- MnFe2Pt4Ni5 (Pmm2): DFT-PBE (remark: doubtful: it includes the strain energy of another functional's geometry) formation energy from the elements -0.16 eV atom⁻¹
- AlHf2C MAX phase (P63/mmc, No. 194): rev-vdW-DF2 formation energy from the elements -0.83 eV atom⁻¹
- rhombohedral AlInO2 (R-3m, No. 166): optB88-vdW (remark: doubtful: it includes the strain energy of another functional's geometry) formation energy from the elements -2.23 eV atom⁻¹
- spinel VMg2O4, magnetic ordering: ferromagnetic: DFT (LDA) formation energy from the elements -2.91 eV atom⁻¹
- B2NP (P-6m2): rVV10 formation energy from the elements 0.10 eV atom⁻¹
- GeSi11 (Pmm2): DFT (LDA) (remark: doubtful: it includes the strain energy of another functional's geometry) formation energy from the elements 0.02 eV atom⁻¹
- cubic ZrTiSr2O6 (Fm-3m, No. 225): DFT-PBE (remark: doubtful: it includes the strain energy of another functional's geometry) formation energy from the elements -3.19 eV atom⁻¹
- AlB2N3 (C2/m): rev-vdW-DF2 formation energy from the elements -1.04 eV atom⁻¹